Simulation summary

* monoclinic Mo$_{3}$WO$_{12}$ (Cm, no. 8), (001)-plane biaxial strain: +1.2%: PET-MAD-S 1.6 (machine-learned potential) energy relative to the unstrained cell 1.746 meV/atom, mean in-plane stress, positive in tension 1.532 GPa
* Y6MoO12 (R-3), -1.5% uniaxial strain along [11-20]: DFT (r2SCAN) energy relative to the unstrained cell 1.671 meV/atom, uniaxial stress, positive in tension -2.672 GPa
* Ruddlesden–Popper Sr$_{3}$Ti$_{2}$O$_{7}$, (001)-plane biaxial strain: -1.6%: rigid-ion Morse (force field) energy relative to the unstrained cell 4.712 meV/atom, mean in-plane stress, positive in tension -3.724 GPa
* tetragonal SnSi$_{7}$ (P$\bar{4}$m2, no. 115), (001)-plane biaxial strain: -1%: DFT (r2SCAN) energy relative to the unstrained cell 2.256 meV/atom, mean in-plane stress, positive in tension -1.686 GPa
* cubic Ba$_{2}$ZrTiO$_{6}$ (Fm$\bar{3}$m, no. 225), +0.75% [111] uniaxial strain: rigid-ion Morse (force field) energy relative to the unstrained cell 0.623 meV/atom, uniaxial stress, positive in tension 1.945 GPa
* BaCu2HfS4 (I222), +2.4% uniaxial strain along [100]: PET-OMat-S (machine-learned potential) energy relative to the unstrained cell 2.569 meV/atom, uniaxial stress, positive in tension 1.388 GPa
* 2H delafossite copper aluminum dioxide, -1.5% [1$\bar{1}$00] uniaxial strain: MS-B86bl energy relative to the unstrained cell 2.024 meV/atom, uniaxial stress, positive in tension -4.385 GPa
* orthorhombic In$_{2}$O$_{3}$ (diindium trioxide) (Pbcn, no. 60), (010)-plane biaxial strain: +3%: DFT (r2SCAN) energy relative to the unstrained cell 19.31 meV/atom, mean in-plane stress, positive in tension 8.008 GPa
* orthorhombic Li$_{3}$Cl$_{2}$At (Imm2, no. 44), (001)-plane biaxial strain: +2.4%: DFT (r2SCAN) energy relative to the unstrained cell 1.151 meV/atom, mean in-plane stress, positive in tension 0.281 GPa
* hexagonal Ti$_{6}$SeO$_{5}$ (P$\bar{6}$2m, no. 189), (10$\bar{1}$0)-plane biaxial strain: -2%: DFT (r2SCAN) energy relative to the unstrained cell 12.63 meV/atom, mean in-plane stress, positive in tension -9.669 GPa
* CsRbTl2Hg2S4 (P2), +1% biaxial strain in the (001) plane, other dimensions held: DFT (PBEsol) energy relative to the unstrained cell 0.505 meV/atom, mean in-plane stress, positive in tension 0.232 GPa
* tetragonal Y$_{2}$O$_{2}$Te (yttrium oxytelluride) (I4/mmm, no. 139), +1.6% axial strain along [100] at fixed cross-section: DFT (r2SCAN) energy relative to the unstrained cell 2.793 meV/atom, uniaxial stress, positive in tension 3.055 GPa
* tetragonal AgCuIn$_{2}$Se$_{4}$ (I$\bar{4}$, no. 82), applied [001]–[100] shear of +3%: DFT (r2SCAN) energy relative to the unstrained cell 1.850 meV/atom, shear stress 0.756 GPa
* rhombohedral indium(II) selenide, -3% axial strain along [1$\bar{1}$00] at fixed cross-section: rVV10 energy relative to the unstrained cell 5.412 meV/atom, uniaxial stress, positive in tension -1.927 GPa
* delafossite LaCuO2 (R-3m), +1% uniaxial strain along [11-20]: MACE-MPA-0 (machine-learned potential) energy relative to the unstrained cell 0.657 meV/atom, uniaxial stress, positive in tension 1.143 GPa
* cubic perovskite barium zirconium oxide, applied [110]–[001] shear of +4.5%: r2SCAN+D3(BJ)-ATM energy relative to the unstrained cell 8.577 meV/atom, shear stress 4.134 GPa